Computed values

1. am-InGaZnO4, O atom (of a hydroxyl; neighbours Ga at 1.92 Å (which has 4 O), Zn at 2.16 Å (5 O); H at 0.975 Å; 0.97 Å from the defect) at interstitial H (charge +1; as a hydroxyl; nearest metals Ga at 2.3 Å, Zn at 2.4 Å, Zn at 2.6 Å, In at 2.8 Å and In at 2.8 Å): LAK with a full core hole on r2SCAN geometries (remark: such values missed their lab check; a learned potential made the glass; includes a lasting rearrangement of the glass) oxygen K-edge absorption threshold shift ΔE relative to the same atom in the absence of the defect 1.88 eV, ΔE_centroid (O K-edge XAS, relative to the same atom without the defect) 1.19 eV